1. hydroxylated m-HfO2 (-111) bearing 2.3 on-top OH/nm² and 2.3 bridge-bonded OH/nm², recoil ejection of OH from the surface, entire OH fragment knocked perpendicularly away from the surface, initially held by 2 O–Hf bonds with its O atom 1.22 Å lower than the highest atom, lateral cell area 1.31 nm², 0 K: r2SCAN mean d_O-Hf to the surface prior to the kick 2.14 angstrom, r(O–H) within the group, before the kick 1.00 angstrom, summed Bader atomic charges of the moiety before the momentum kick -0.66 e, QTAIM charge of the kicked O atom prior to the kick -1.34 e, pre-recoil average Bader net charge of the hafnium atoms bonded to it 2.63 e